Within PBEsol, CoSn₈ (P31m, trigonal) is found to have a lattice constant a of 7.996 Å and a cell parameter along the c axis of 3.962 Å. Within PBEsol+D3, Pb at the Sr position in α-strontium carbodiimide (1 in 8) is found to have a theoretical largest spacing between adjacent energy levels near the Fermi level of 3.247 eV and a theoretical gap between the highest occupied and lowest unoccupied levels of 3.247 eV. Within HSE06, the Cu₈In (110) surface (I4/mmm, tetragonal) (11.0 Å film) is found to have an electron work function of 4.20 eV. Ga at the Sn position in Fe₂MnSnN (P4/mmm, tetragonal) (25% Ga) was studied in SOGGA, where its largest atomic spin magnetic moment equals 1.200 Bohr magnetons.